{"compound": "manganese indium carbide (Mn2InC)", "space_group": "P63/mmc", "method": "r²SCAN", "shear elastic modulus [GPa]": 90.6, "modulus of elasticity in tension [GPa]": 222, "ν": 0.23, "ρ [g/cm³]": 7.63, "bulk modulus −V(∂P/∂V) [GPa]": 136, "universal elastic anisotropy index": 0.05}
{"compound": "orthorhombic BiF3", "experiment": "BiF3 (phase not stated): density 8.25 g/cm³ (293 K)", "method": "r²SCAN", "shear elastic modulus [GPa]": 33.5, "modulus of elasticity in tension [GPa]": 85.0, "ν": 0.27, "ρ [g/cm³]": 7.94, "bulk modulus −V(∂P/∂V) [GPa]": 41.1, "universal elastic anisotropy index": 3.8}
{"compound": "C4H6ClLiN2", "space_group": "Pca21", "method": "r²SCAN+rVV10", "shear elastic modulus [GPa]": 4.0, "modulus of elasticity in tension [GPa]": 10.3, "ν": 0.30, "ρ [g/cm³]": 1.22, "bulk modulus −V(∂P/∂V) [GPa]": 7.6, "universal elastic anisotropy index": 1.7}
{"compound": "Zr4InC2Te", "space_group": "P-6m2", "method": "r²SCAN", "shear elastic modulus [GPa]": 91.3, "modulus of elasticity in tension [GPa]": 222, "ν": 0.22, "ρ [g/cm³]": 7.15, "bulk modulus −V(∂P/∂V) [GPa]": 131, "universal elastic anisotropy index": 0.00}
{"compound": "calcium copper phosphide (Ca2CuP2)", "space_group": "C2/m", "method": "r²SCAN", "shear elastic modulus [GPa]": 43.8, "modulus of elasticity in tension [GPa]": 108, "ν": 0.24, "ρ [g/cm³]": 3.39, "bulk modulus −V(∂P/∂V) [GPa]": 68.1, "universal elastic anisotropy index": 0.84}
{"compound": "Sr2BeGe2O7", "space_group": "P-421m", "method": "r²SCAN", "shear elastic modulus [GPa]": 51.1, "modulus of elasticity in tension [GPa]": 131, "ν": 0.28, "ρ [g/cm³]": 4.56, "bulk modulus −V(∂P/∂V) [GPa]": 101, "universal elastic anisotropy index": 0.19}
{"compound": "BaAl2GeS6", "space_group": "P1", "method": "r²SCAN", "shear elastic modulus [GPa]": 18.8, "modulus of elasticity in tension [GPa]": 47.9, "ν": 0.28, "ρ [g/cm³]": 3.22, "bulk modulus −V(∂P/∂V) [GPa]": 35.4, "universal elastic anisotropy index": 1.4}
{"compound": "strontium ruthenium oxide (Sr11Ru4O24)", "space_group": "I41/a", "method": "r²SCAN", "shear elastic modulus [GPa]": 48.1, "modulus of elasticity in tension [GPa]": 125, "ν": 0.30, "ρ [g/cm³]": 5.36, "bulk modulus −V(∂P/∂V) [GPa]": 101, "universal elastic anisotropy index": 0.05}
{"compound": "ScZrAl4", "space_group": "F-43m", "method": "r²SCAN", "shear elastic modulus [GPa]": 95.3, "modulus of elasticity in tension [GPa]": 221, "ν": 0.16, "ρ [g/cm³]": 3.81, "bulk modulus −V(∂P/∂V) [GPa]": 109, "universal elastic anisotropy index": 0.02}
{"compound": "Pd(BF4)2", "space_group": "C2/m", "method": "r²SCAN+rVV10", "shear elastic modulus [GPa]": 10.5, "modulus of elasticity in tension [GPa]": 27.5, "ν": 0.31, "ρ [g/cm³]": 3.67, "bulk modulus −V(∂P/∂V) [GPa]": 15.1, "universal elastic anisotropy index": 9.1}
{"compound": "vanadium tin antimonide (V6SnSb)", "space_group": "Pm-3", "method": "r²SCAN", "shear elastic modulus [GPa]": 68.4, "modulus of elasticity in tension [GPa]": 182, "ν": 0.33, "ρ [g/cm³]": 7.61, "bulk modulus −V(∂P/∂V) [GPa]": 181, "universal elastic anisotropy index": 1.0}
{"compound": "nickel gallium sulfide (NiGa2S4)", "space_group": "P-3m1", "method": "r²SCAN+rVV10", "shear elastic modulus [GPa]": 27.2, "modulus of elasticity in tension [GPa]": 68.2, "ν": 0.25, "ρ [g/cm³]": 3.99, "bulk modulus −V(∂P/∂V) [GPa]": 40.5, "universal elastic anisotropy index": 2.4}
{"compound": "Sc4HfIr5", "space_group": "P4/mmm", "method": "r²SCAN", "shear elastic modulus [GPa]": 80.9, "modulus of elasticity in tension [GPa]": 211, "ν": 0.31, "ρ [g/cm³]": 13, "bulk modulus −V(∂P/∂V) [GPa]": 182, "universal elastic anisotropy index": 0.16}
{"compound": "ordered CaIn2.5Ga0.5", "space_group": "I4/mmm", "method": "r²SCAN", "shear elastic modulus [GPa]": 26.5, "modulus of elasticity in tension [GPa]": 65.8, "ν": 0.24, "ρ [g/cm³]": 6.06, "bulk modulus −V(∂P/∂V) [GPa]": 42.9, "universal elastic anisotropy index": 0.05}
{"compound": "CaNi2Ga", "space_group": "P63/mmc", "method": "r²SCAN", "shear elastic modulus [GPa]": 32.5, "modulus of elasticity in tension [GPa]": 85.0, "ν": 0.31, "ρ [g/cm³]": 5.31, "bulk modulus −V(∂P/∂V) [GPa]": 68.3, "universal elastic anisotropy index": 2.2}
{"compound": "Sr2ZnSbAs", "space_group": "Cmc21", "method": "r²SCAN+rVV10", "shear elastic modulus [GPa]": 28.3, "modulus of elasticity in tension [GPa]": 68.8, "ν": 0.21, "ρ [g/cm³]": 4.90, "bulk modulus −V(∂P/∂V) [GPa]": 38.9, "universal elastic anisotropy index": 0.27}
{"compound": "cobalt nickel germanide (CoNiGe2)", "space_group": "Pmc21", "method": "r²SCAN", "shear elastic modulus [GPa]": 82.1, "modulus of elasticity in tension [GPa]": 208, "ν": 0.27, "ρ [g/cm³]": 8.33, "bulk modulus −V(∂P/∂V) [GPa]": 148, "universal elastic anisotropy index": 1.1}
{"compound": "CuV3(PO4)6", "space_group": "R3", "method": "r²SCAN", "shear elastic modulus [GPa]": 46.5, "modulus of elasticity in tension [GPa]": 113, "ν": 0.21, "ρ [g/cm³]": 3.10, "bulk modulus −V(∂P/∂V) [GPa]": 64.9, "universal elastic anisotropy index": 0.53}
{"compound": "titanium gallium silicide (Ti5GaSi2)", "space_group": "I4/mcm", "method": "r²SCAN", "shear elastic modulus [GPa]": 83.3, "modulus of elasticity in tension [GPa]": 206, "ν": 0.24, "ρ [g/cm³]": 4.81, "bulk modulus −V(∂P/∂V) [GPa]": 128, "universal elastic anisotropy index": 0.34}
{"compound": "lead oxide (PbO)", "space_group": "I4/m", "experiment": "PbO (phase not stated): density 9.35 g/cm³, bulk modulus 23.1 GPa", "method": "r²SCAN+rVV10", "shear elastic modulus [GPa]": 7.3, "modulus of elasticity in tension [GPa]": 19.8, "ν": 0.35, "ρ [g/cm³]": 8.26, "bulk modulus −V(∂P/∂V) [GPa]": 20.1, "universal elastic anisotropy index": 16}
{"compound": "Y3Pd2Al9", "space_group": "Immm", "method": "r²SCAN", "shear elastic modulus [GPa]": 59.7, "modulus of elasticity in tension [GPa]": 148, "ν": 0.23, "ρ [g/cm³]": 4.60, "bulk modulus −V(∂P/∂V) [GPa]": 91.3, "universal elastic anisotropy index": 0.64}
{"compound": "Ta2Se2S", "space_group": "P21/m", "method": "r²SCAN", "shear elastic modulus [GPa]": 53.1, "modulus of elasticity in tension [GPa]": 132, "ν": 0.24, "ρ [g/cm³]": 9.38, "bulk modulus −V(∂P/∂V) [GPa]": 81.5, "universal elastic anisotropy index": 0.44}
{"compound": "scandium iridium germanide (ScIrGe)", "space_group": "Pnma", "method": "r²SCAN", "shear elastic modulus [GPa]": 77.8, "modulus of elasticity in tension [GPa]": 202, "ν": 0.30, "ρ [g/cm³]": 10.3, "bulk modulus −V(∂P/∂V) [GPa]": 163, "universal elastic anisotropy index": 0.26}
{"compound": "Zr2NiPdCu2In2", "space_group": "P-4m2", "method": "r²SCAN", "shear elastic modulus [GPa]": 51.0, "modulus of elasticity in tension [GPa]": 137, "ν": 0.34, "ρ [g/cm³]": 8.88, "bulk modulus −V(∂P/∂V) [GPa]": 141, "universal elastic anisotropy index": 1.3}